r2SCAN predicts that hexagonal Al3AgLa2 in P63/mmc, #194 has an absorption of a small sphere in water (400 to 700 nm) of 14 μm²/μm³ and an absorption of a small sphere in water (700 to 1350 nm) of 4.4 μm²/μm³. r2SCAN predicts that orthorhombic AmAc5 in Cmmm, #65 has a volume of 44.6 Å³ per atom. r2SCAN predicts that YZr2InN in P4/mmm has an electrons per atom (filled shells, In 5p) of 2.4, a band centre from the Fermi level (filled shells, In 5p) of -2.37 eV, an electrons per atom (filled shells, N 2p) of 4.1 and a band centre from the Fermi level (filled shells, N 2p) of -4.79 eV. r2SCAN gives antimony-121 Mössbauer spectra of orthorhombic SbO5P in P212121, #19 an isomer shift against InSb (Sb) of 9.32 mm/s, a quadrupole coupling (Sb) of -4.64 mm/s, a field gradient Vzz (Sb) of 10.6 ×10²¹ V/m² and a field gradient's asymmetry (Sb) of 0.52. r2SCAN gives orthorhombic Sn3CaSr6N2 in Cmmm, #65 a shear modulus of 31.3 GPa, a Young's modulus of 75.0 GPa, a Poisson ratio of 0.20, a density of 4.62 g/cm³, a hydrostatic bulk modulus of 41.3 GPa and a universal anisotropy index of 0.10. r2SCAN+rVV10 predicts that monoclinic PbTlCsS2 in C2/m, #12 has a mean Bader basin volume (Cs) of 37.8 Å³, a mean Bader basin volume (Tl) of 32.7 Å³, a mean Bader basin volume (Pb) of 29.8 Å³ and a mean Bader basin volume (S) of 33.3 Å³. r2SCAN predicts that tetragonal In3TiSc12 in P4/mmm, #123 has a net moment of 0.20 μB per atom. r2SCAN+rVV10 gives orthorhombic C12H8Br2N4Ni in Pnnm, #58 a mean electron mass of 3.70 electron masses. r2SCAN predicts that ScCu6Zn6 in Immm has an interband ε2 (0.5 eV) of 167, an interband ε2 (0.75 eV) of 85, an interband ε2 (1 eV) of 51, an interband ε2 (1.25 eV) of 27, an interband ε2 (1.5 eV) of 19 and an interband ε2 (2 eV) of 12. r2SCAN gives MgGa7 in Fm-3m a unscreened plasma energy of free electrons of 9.83 eV, a lowest plasmon of 13.69 eV, a plasmonic quality −ε1/ε2 at 633 nm of 3.1, a sunlight absorbed by an opaque piece of 8 %, a daylight through a 10 nm film of 9 % and a mean interband ε2 from 800 to 2500 nm of 116. r2SCAN gives hexagonal Sn3La10Te3 in P-62m, #189 an electrons outside the atoms per formula unit of 0.04. r2SCAN+U+rVV10 gives trigonal Cr2MnO8 in P-3, #147 a site moments (Mn) of 2.52 μB and a site moments (Cr) of 0.04 μB. r2SCAN predicts that monoclinic Rh2Ni2Co3 in C2/m, #12 has a field gradient Vzz (Ni) of -0.63 ×10²¹ V/m², a field gradient's asymmetry (Ni) of 0.48, a quadrupole coupling size (Ni) of 2.48 MHz, a highest NQR line (Ni) of 1.29 MHz, a field gradient Vzz (Rh) of -1.23 ×10²¹ V/m² and a field gradient's asymmetry (Rh) of 0.41. r2SCAN predicts that monoclinic Zr3Sc2C4 in C2/m, #12 has a mean Bader basin volume (Sc) of 11.5 Å³, a mean Bader basin volume (Zr) of 14.3 Å³ and a mean Bader basin volume (C) of 16.4 Å³. r2SCAN predicts that Nd2Tl in P63/mmc has a shear modulus of 21.0 GPa, a Young's modulus of 55.3 GPa, a Poisson ratio of 0.32, a density of 8.79 g/cm³, a hydrostatic bulk modulus of 49.6 GPa and a universal anisotropy index of 1.1. r2SCAN predicts that tetragonal AlGa2Mn5 in I4/mmm, #139 has an electrons per atom (filled shells, Mn 3d) of 5.7, a band centre from the Fermi level (filled shells, Mn 3d) of -2.83 eV, an electrons per atom (filled shells, Ga 4s) of 1.2, a band centre from the Fermi level (filled shells, Ga 4s) of -7.24 eV, an electrons per atom (filled shells, Ga 4p) of 2.6 and a band centre from the Fermi level (filled shells, Ga 4p) of -3.88 eV. r2SCAN+rVV10 predicts that tetragonal Ca8As5At in I-4, #82 has an electrons per atom (filled shells, As 4s) of 1.8, a band centre from the valence band top (filled shells, As 4s) of -9.50 eV, an electrons per atom (filled shells, As 4p) of 5.0, a band centre from the valence band top (filled shells, As 4p) of -1.38 eV, an electrons per atom (filled shells, At 6p) of 5.6 and a band centre from the valence band top (filled shells, At 6p) of -4.57 eV. r2SCAN predicts that orthorhombic MoTi in Cmmm, #65 has a states at the Fermi level per eV per atom of its element (Ti 3d) of 1.10 and a states at the Fermi level per eV per atom of its element (Mo 4d) of 0.85. r2SCAN+rVV10 predicts that rhombohedral In4TlI5 in R-3m, #166 has an electron density of states mass of 0.61 m_e, an effective density of conduction states at 300 K of 1.2e+19 per cm³, a distance to the next conduction band of 0.53 eV, a hole mass of 0.29 m_e, a hole density of states mass of 0.69 m_e and an effective density of valence states at 300 K of 1.4e+19 per cm³. r2SCAN predicts that monoclinic Ag5Cu in C2/m, #12 has an energy of formation of 0.06 eV per atom. r2SCAN+rVV10 predicts that tetragonal Sr2SeS in P4/mmm, #123 has an electron density of states mass of 0.89 m_e, an effective density of conduction states at 300 K of 2.1e+19 per cm³, a distance to the next conduction band of 0.00 eV, a hole mass of 0.85 m_e, a hole density of states mass of 1.7 m_e and an effective density of valence states at 300 K of 5.6e+19 per cm³. r2SCAN+rVV10 predicts that rhombohedral PdY2Te in R-3m, #166 has a colour CIELAB (L*) of 58, a colour CIELAB (a*) of 3, a colour CIELAB (b*) of -12 and a colour CIELAB (C*) of 12. r2SCAN predicts that hexagonal Au3AgMg5 in P63/mcm, #193 has a nearest neighbours (Mg–Au) of 2.70 Å, a nearest neighbours (Mg–Ag) of 2.85 Å and a nearest neighbours (Mg–Mg) of 2.88 Å. r2SCAN+U+rVV10 predicts that trigonal MnCu2Rb3Br8 in P-3m1, #164 has a field gradient Vzz (Cu) of -5.28 ×10²¹ V/m², a field gradient's asymmetry (Cu) of 0.00, a quadrupole coupling size (Cu) of 28.1 MHz, a highest NQR line (Cu) of 14.1 MHz, a field gradient Vzz (Mn) of -0.68 ×10²¹ V/m² and a field gradient's asymmetry (Mn) of 0.00.